First-principles data

Measurements on Nb0.9Ta0.1 (alloy, Im-3m) find a Debye temperature of 271 K. DFT-r2SCAN gives TaNb9 (P4/mmm) (remark: metallic, and in good metals electrons carry most of the heat) a Pugh's ductility index (B/G) of 6.90, a speed of longitudinal sound waves of 4.75 km s⁻¹, a v$_{t}$ of 1.66 km s⁻¹, an average acoustic velocity of 1.88 km s⁻¹, a characteristic Debye temperature Θ of 214 K and a minimal lattice thermal conductivity (k$_{min}$) of 0.65 W/(m·K).

DFT-r2SCAN gives HfZr$_{2}$PtAu$_{2}$Al$_{3}$ (Amm2) (remark: metallic, and in good metals electrons carry most of the heat) a Pugh's ductility index (B/G) of 2.01, a speed of longitudinal sound waves of 4.96 km s⁻¹, a v$_{t}$ of 2.71 km s⁻¹, an average acoustic velocity of 3.02 km s⁻¹, a characteristic Debye temperature Θ of 343 K and a minimal lattice thermal conductivity (k$_{min}$) of 0.84 W/(m·K).

DFT-r2SCAN gives Ga$_{4}$Al$_{5}$ (Cmmm) (remark: metallic, and in good metals electrons carry most of the heat) a Pugh's ductility index (B/G) of 3.48, a speed of longitudinal sound waves of 4.75 km s⁻¹, a v$_{t}$ of 2.17 km s⁻¹, an average acoustic velocity of 2.44 km s⁻¹, a characteristic Debye temperature Θ of 283 K and a minimal lattice thermal conductivity (k$_{min}$) of 0.77 W/(m·K).

DFT-r2SCAN gives TaWMo$_{2}$ (P4/mmm) (remark: metallic, and in good metals electrons carry most of the heat) a Pugh's ductility index (B/G) of 2.21, a speed of longitudinal sound waves of 5.50 km s⁻¹, a v$_{t}$ of 2.92 km s⁻¹, an average acoustic velocity of 3.26 km s⁻¹, a characteristic Debye temperature Θ of 384 K and a minimal lattice thermal conductivity (k$_{min}$) of 0.99 W/(m·K).